Formula, Case, Method, Remark, "Energy difference between final and initial states, E_f − E_i [eV]"
•C≡Si3 defect near the interface of SiO₂ on polar-face 4H-SiC in model 4, "0.8 Å into the 4H-SiC from interface 2, the C face, (000-1), of 4H-SiC against SiO2, total charge 0, reaction: C• + H2 → C-H + H", DFT-r2SCAN, one path at one site in one model; the reactants have a lower arrangement; the products have a lower arrangement; the same calculation in HSE06 missed its lab check, -0.33
regular Si-N bond near the interface of Si2N2O on Si(001), "2.2 Å into the amorphous Si2N2O from interface 1, total charge 0, reaction: Si-N + HF → Si-F + H-N", DFT-HSE06, one path at one site in one model; the bonds that change differ from those named; may include a change elsewhere in the stack; not checked against measurements, -1.86